[DFT-PBEsol] ordered Si₂.₅Ge₀.₅N₄ (space group No. 9), +1% biaxial strain parallel to (001): atomic volume = 11 Å^3/atom
[HSE06@PBE] SnSe2, sheet, +2.4% biaxial strain in its plane: CBM depth below vacuum = 5.2 eV